DFT results

Q: What does harmonic transition-state theory on rev-vdW-DF2 give for the surface reaction H2O2_ads → OOH_ads + H_ads on Mo(110) with 12.5 × 10¹⁴ cm⁻² of preadsorbed CO (surface cell area 1.12 nm²) (remark: this method missed its lab check on clean surfaces' barriers; the barrier may be far too high, as the path may not begin at the reactant's lowest pose; only an estimate, as no saddle converged; may be too fast, as any rise to the separated fragments isn't counted; a reactant or product has no intact minimum)?
A: The 200 °C forward rate constant, log10(k/s⁻¹) is 8.5, the 300 °C forward rate constant, log10(k/s⁻¹) is 9.3 and the 400 °C forward rate constant, log10(k/s⁻¹) is 9.9.

Q: What does harmonic transition-state theory on optB88-vdW//rev-vdW-DF2 give for the reaction cyclo[CCHCH2CHCHCHCHCH]* → cyclo[CCCH2CHCHCHCHCH]* + H* on Al/Cu-terminated θ-CuAl2(101) (remark: the same calculation in rev-vdW-DF2 missed its lab check on barriers)?
A: The 200 °C forward rate constant, log10(k/s⁻¹) is 2.6, the 300 °C forward rate constant, log10(k/s⁻¹) is 4.4, the 400 °C forward rate constant, log10(k/s⁻¹) is 5.8 and the log10 k_b (s⁻¹ per site, unit coverages) at 300 °C is 4.0.

Task: estimate the harmonic transition-state theory on optB88-vdW//rev-vdW-DF2 result for the reaction Ru(dmpd)2* → Ru(CH3C(CH)CHC(CH2)CH3)(dmpd)* + H* on Ru(0001) precovered with 5.0 O per nm² (1.59 nm² cell, dmpd: 2,4-dimethylpentadienyl) (remark: the same calculation in rev-vdW-DF2 missed its lab check on clean surfaces' barriers; may be too fast, as any rise to the separated fragments isn't counted).
Answer: 200 °C forward rate constant, log10(k/s⁻¹) 11.2, 300 °C forward rate constant, log10(k/s⁻¹) 11.6 and 400 °C forward rate constant, log10(k/s⁻¹) 11.9

Task: estimate the harmonic transition-state theory on rev-vdW-DF2 result for the reaction AlH3(N(CH3)3)* → AlH2(N(CH3)3)* + H* on Al/Ni-terminated NiAl(110) precovered with 3.0 (EtCp) per nm² (surface cell area 1.64 nm²) (remark: this method missed its lab check on clean surfaces' barriers; may be too fast, as any rise to the separated fragments isn't counted).
Answer: 200 °C forward rate constant, log10(k/s⁻¹) 12.0, 300 °C forward rate constant, log10(k/s⁻¹) 12.2 and 400 °C forward rate constant, log10(k/s⁻¹) 12.3

Q: What does harmonic transition-state theory on RPBE//rev-vdW-DF2 give for the reaction SiHCl3* → SiHCl2* + Cl* on Si-terminated tetragonal MoSi2(112) precovered with 12.1 O per nm² (1.24 nm² cell) (remark: the surface itself rearranges; the layer has a lower arrangement that the search missed; may include a further rebuilding of the surface; the barrier may be too low, as DFT didn't follow the whole path; the reactant is unbound in this method, so this means little)?
A: The 200 °C forward rate constant, log10(k/s⁻¹) is -3.1, the 300 °C forward rate constant, log10(k/s⁻¹) is -0.3 and the 400 °C forward rate constant, log10(k/s⁻¹) is 1.6.

Q: What does harmonic transition-state theory on RPBE//rev-vdW-DF2 give for the reaction Zr(CH3O)(MeCp)2(CH3)* → Zr(MeCp)2(CH3)* + CH3O* on Si-terminated ZrSi2(021) (axes c < a < b) (remark: an earlier saddle may be higher; only an estimate, as no saddle converged)?
A: The 200 °C forward rate constant, log10(k/s⁻¹) is -0.7, the 300 °C forward rate constant, log10(k/s⁻¹) is 1.4, the 400 °C forward rate constant, log10(k/s⁻¹) is 2.9, the log10 k_b (s⁻¹ per site, unit coverages) at 300 °C is 3.2 and the common logarithm of the reaction probability per molecule striking the surface from the gas at 300 °C is -19.2.

Task: estimate the harmonic transition-state theory on rev-vdW-DF2 result for the elementary step SiF3* → SiF2* + F* at the Si/Ti-terminated (0001) surface of Ti5Si3 (remark: this method missed its lab check on barriers; the program warned about an electronic state).
Answer: 200 °C forward rate constant, log10(k/s⁻¹) 3.0, 300 °C forward rate constant, log10(k/s⁻¹) 4.8, 400 °C forward rate constant, log10(k/s⁻¹) 6.1 and log10 k_b (s⁻¹ per site, unit coverages) at 300 °C -2.6

Task: estimate the harmonic transition-state theory on rev-vdW-DF2 result for the elementary step CH3CHCHC* → CH3CCHC* + H* at the Al/Ru-terminated (110) surface of RuAl (remark: this method missed its lab check on barriers).
Answer: 200 °C forward rate constant, log10(k/s⁻¹) 6.7, 300 °C forward rate constant, log10(k/s⁻¹) 7.7, 400 °C forward rate constant, log10(k/s⁻¹) 8.4 and log10 k_b (s⁻¹ per site, unit coverages) at 300 °C 7.3

Q: What does harmonic transition-state theory on r2SCAN+rVV10//rev-vdW-DF2 give for the reaction HfNF2* → HfNF* + F* on Hf/N-terminated HfN(100) (remark: the same calculation in rev-vdW-DF2 missed its lab check on barriers)?
A: The 200 °C forward rate constant, log10(k/s⁻¹) is 1.0, the 300 °C forward rate constant, log10(k/s⁻¹) is 3.1, the 400 °C forward rate constant, log10(k/s⁻¹) is 4.6 and the log10 k_b (s⁻¹ per site, unit coverages) at 300 °C is 4.6.

Q: What does harmonic transition-state theory on rev-vdW-DF2 give for Rh(CO)* → Rh* + CO* on the Rh(100) surface (remark: this method missed its lab check on barriers)?
A: The 200 °C forward rate constant, log10(k/s⁻¹) is 10.5, the 300 °C forward rate constant, log10(k/s⁻¹) is 11.0, the 400 °C forward rate constant, log10(k/s⁻¹) is 11.3 and the log10 k_b (s⁻¹ per site, unit coverages) at 300 °C is 9.7.

Q: What does harmonic transition-state theory on r2SCAN+rVV10//rev-vdW-DF2 give for the reaction Ni(CH2CHCH2)(Cp)* → Ni(Cp)* + CH2CHCH2* on Si-terminated NiSi2(111) precovered with 7.8 Cl per nm² (surface cell area 1.15 nm²) (remark: the same calculation in rev-vdW-DF2 missed its lab check on clean surfaces' barriers; the surface itself rearranges; the layer rearranges into a higher form than its reference, and a lower one may exist; may be too fast, as any rise to the separated fragments isn't counted)?
A: The 200 °C forward rate constant, log10(k/s⁻¹) is -4.2, the 300 °C forward rate constant, log10(k/s⁻¹) is -1.3, the 400 °C forward rate constant, log10(k/s⁻¹) is 0.7 and the log10(reaction probability per collision from the gas) at 300 °C, site blocking by the layer ignored is -12.4.

Q: What does harmonic transition-state theory on rev-vdW-DF2 give for the reaction Al(CH3)(Cp)* → Al(CH3)* + (Cp)* on Al/Co-terminated CoAl(110) (remark: this method missed its lab check on barriers; an adsorbate's ring lies on the surface, and has nearly left its metal)?
A: The 200 °C forward rate constant, log10(k/s⁻¹) is 7.6, the 300 °C forward rate constant, log10(k/s⁻¹) is 8.6 and the 400 °C forward rate constant, log10(k/s⁻¹) is 9.3.

Q: What does harmonic transition-state theory on r2SCAN+rVV10//rev-vdW-DF2 give for Ir(Me-amd)(CO)2* -> Ir(CH3NC(CH3)NCH2)(CO)2* + H* on Ir(111) with 7.4×10¹⁴ O cm⁻² preadsorbed (1.61 nm² cell, Me-amd: N,N'-dimethylacetamidinate) (remark: the same calculation in rev-vdW-DF2 missed its lab check on clean surfaces' barriers; may be too fast, as any rise to the separated fragments isn't counted)?
A: The 200 °C forward rate constant, log10(k/s⁻¹) is 7.7, the 300 °C forward rate constant, log10(k/s⁻¹) is 8.9, the 400 °C forward rate constant, log10(k/s⁻¹) is 9.8 and the log10(reaction probability per collision from the gas) at 300 °C, site blocking by the layer ignored is 0.0.

Task: estimate the harmonic transition-state theory on RPBE//rev-vdW-DF2 result for the elementary step Pt(CH3)(CO)2* + * → Pt(CH3)(CO)* + CO* on Pt(111) (remark: a ligand is bound by another atom than usual).
Answer: 200 °C forward rate constant, log10(k/s⁻¹) 12.8, 300 °C forward rate constant, log10(k/s⁻¹) 12.9 and 400 °C forward rate constant, log10(k/s⁻¹) 13.0

Q: What does harmonic transition-state theory on rev-vdW-DF2 give for Ti(CH3)Cl3* → TiCl3* + CH3* on C54-TiSi2(111) (Si-terminated) with 17.6 H/nm² preadsorbed (surface cell area 1.36 nm²) (remark: this method missed its lab check on clean surfaces' barriers; the surface itself rearranges; the layer rearranges into a higher form than its reference, and a lower one may exist; it may split as it lands; the layer has a lower arrangement that the search missed; the barrier may be far too high, as the path may not begin at the reactant's lowest pose; the search may have missed a lower arrangement of the layer; may include a further rebuilding of the surface; only an estimate, as no saddle converged; may be too fast, as any rise to the separated fragments isn't counted)?
A: The 200 °C forward rate constant, log10(k/s⁻¹) is 5.0, the 300 °C forward rate constant, log10(k/s⁻¹) is 6.4 and the 400 °C forward rate constant, log10(k/s⁻¹) is 7.4.

Task: estimate the harmonic transition-state theory on r2SCAN+rVV10//rev-vdW-DF2 result for Co(CO)4* → Co(CO)3* + CO* on CH3-precovered (5.1 nm⁻²) Co/Si-terminated CoSi(100) (surface cell area 1.17 nm²) (remark: the same calculation in rev-vdW-DF2 missed its lab check on clean surfaces' barriers; a pose with a barely broken bond is lower; an adsorbed state may be short-lived; it may split as it lands; the barrier may be too low, as DFT didn't follow the whole path; no saddle was found on the path; the slab's lower magnetic state isn't used; may be too fast, as any rise to the separated fragments isn't counted).
Answer: 200 °C forward rate constant, log10(k/s⁻¹) 13.0, 300 °C forward rate constant, log10(k/s⁻¹) 13.1 and 400 °C forward rate constant, log10(k/s⁻¹) 13.1

Task: estimate the harmonic transition-state theory on r2SCAN+rVV10//rev-vdW-DF2 result for detachment of the CCHCHCHCH ring from Ni(cyclo[CCHCHCHCH])* on Ni(111), with both the ring and Ni remaining adsorbed (remark: the same calculation in rev-vdW-DF2 missed its lab check on barriers; an adsorbate's ring lies on the surface, and has nearly left its metal; the saddle has no imaginary mode on a rigid slab).
Answer: 200 °C forward rate constant, log10(k/s⁻¹) 4.3, 300 °C forward rate constant, log10(k/s⁻¹) 5.7 and 400 °C forward rate constant, log10(k/s⁻¹) 6.8

Q: What does harmonic transition-state theory on RPBE//rev-vdW-DF2 give for the surface step H2* → 2 H* over Si-terminated TaSi2(10-12) carrying 5.2 Cl per nm² (surface cell area 1.53 nm²)?
A: The 200 °C forward rate constant, log10(k/s⁻¹) is 8.3, the 300 °C forward rate constant, log10(k/s⁻¹) is 8.5, the 400 °C forward rate constant, log10(k/s⁻¹) is 8.7, the log10 k_b (s⁻¹ per site, unit coverages) at 300 °C is 8.2 and the log10(reaction probability per collision from the gas) at 300 °C, site blocking by the layer ignored is -3.6.

Task: estimate the harmonic transition-state theory on rev-vdW-DF2 result for the step Co(CH2CHCH2)(CO)3* + H* → Co(CO)3* + CH3CHCH2* on Si-terminated CoSi2(111) at a pre-existing H coverage of 8.1 per nm² (surface cell area 1.49 nm²) (remark: this method missed its lab check on clean surfaces' barriers; the layer has a lower arrangement that the search missed; the barrier may be far too high, as the path may not begin at the reactant's lowest pose; only an estimate, as no saddle converged; may be too fast, as any rise to the separated fragments isn't counted).
Answer: log10 of the forward rate constant in site⁻¹ s⁻¹ at 200 °C and unit coverages -5.5, log10 of the forward rate constant in site⁻¹ s⁻¹ at 300 °C and unit coverages -2.2 and log10 of the forward rate constant in site⁻¹ s⁻¹ at 400 °C and unit coverages 0.1

Task: estimate the harmonic transition-state theory on RPBE//rev-vdW-DF2 result for SiH2Cl2* → SiHCl2* + H* on the Sc/Si-terminated ScSi(010) surface (lattice constants c < a < b) (remark: a much lower path may exist; it probably has a faster way to split; DFT didn't follow the whole path; a reactant or product has no intact minimum).
Answer: 200 °C forward rate constant, log10(k/s⁻¹) -4.4, 300 °C forward rate constant, log10(k/s⁻¹) -1.4, 400 °C forward rate constant, log10(k/s⁻¹) 0.7 and common logarithm of the reaction probability per molecule striking the surface from the gas at 300 °C -3.9

Q: What does harmonic transition-state theory on RPBE//rev-vdW-DF2 give for *CH3CNCH2 decomposition to *CH3CN + *CH2 over the Ni/Si-terminated (010) facet of NiSi (lattice constants b < a < c)?
A: The 200 °C forward rate constant, log10(k/s⁻¹) is 4.1, the 300 °C forward rate constant, log10(k/s⁻¹) is 5.9, the 400 °C forward rate constant, log10(k/s⁻¹) is 7.2 and the log10 k_b (s⁻¹ per site, unit coverages) at 300 °C is -1.5.

Task: estimate the harmonic transition-state theory on r2SCAN+rVV10//rev-vdW-DF2 result for the reaction SiH4* → SiH3* + H* on Si-terminated NbSi2(10-12) precovered with 7.8 CH3 per nm² (1.53 nm² cell) (remark: the same calculation in rev-vdW-DF2 missed its lab check on clean surfaces' barriers; the surface itself rearranges; the layer rearranges into a higher form than its reference, and a lower one may exist; may include a further rebuilding of the surface).
Answer: 200 °C forward rate constant, log10(k/s⁻¹) 12.9, 300 °C forward rate constant, log10(k/s⁻¹) 13.0, 400 °C forward rate constant, log10(k/s⁻¹) 13.0 and log10 k_b (s⁻¹ per site, unit coverages) at 300 °C 7.4

Task: estimate the harmonic transition-state theory on RPBE//rev-vdW-DF2 result for the Al3Ti(110) surface reaction TiF4* → TiF3* + F* (Al-terminated slab, 17.1 at./nm² of preadsorbed Al) (surface cell area 1.4 nm²) (remark: a structure isn't fully relaxed; DFT didn't follow the whole path; may be too fast, as any rise to the separated fragments isn't counted).
Answer: 200 °C forward rate constant, log10(k/s⁻¹) 10.4, 300 °C forward rate constant, log10(k/s⁻¹) 10.7, 400 °C forward rate constant, log10(k/s⁻¹) 11.0 and common logarithm of the reaction probability per molecule striking the surface from the gas at 300 °C -5.3

Task: estimate the harmonic transition-state theory on r2SCAN+rVV10//rev-vdW-DF2 result for CH3O* dissociating to CH3* + O* on Al/Cu-terminated η2-CuAl(001) (b < c < a) (remark: the same calculation in rev-vdW-DF2 missed its lab check on barriers).
Answer: 200 °C forward rate constant, log10(k/s⁻¹) -1.3, 300 °C forward rate constant, log10(k/s⁻¹) 1.5, 400 °C forward rate constant, log10(k/s⁻¹) 3.5 and log10 k_b (s⁻¹ per site, unit coverages) at 300 °C -7.1